Calculated properties

Crystal & Symmetry & Case & Theory & Remark & Result \\
\hline
ordered GeSe0.75S0.25 & P-1 & iridium on the germanium site, an ordered alloy, on the 2i site with 1 S + 2 Se neighbours at a mean 2.53 Å, in the growth that favours it most, with chemical potentials relative to the elements of -1.48 eV for Ir and 0 eV for Ge & r2SCAN+rVV10 with HSE06 band edges & not checked against measurements & formation energy at the VBM for charge state +1 1.94 eV; formation energy at the VBM for charge state 0 2.50 eV; formation energy at the VBM for charge state -1 3.23 eV; formation energy at the VBM for charge state -2 4.28 eV; formation energy at the VBM for charge state -3 5.43 eV; midgap formation energy 2.50 eV \\
polar Pca2₁ ZrO2 with cation-site V and anion-site N fractions of 3.12% and 1.56% respectively & - & stress-free, one quasi-random Zr31VO63N cell, uniform polarization reversal with oxygen crossing the cation planes, through Pbcm & LDA & not checked against measurements & polarization switching barrier 123.5 meV per formula unit; energy of the switched state relative to the initial state, with the dopant sites unchanged 0.1 meV per formula unit; Ps along c (ΔP/2) 67.8 μC cm⁻² \\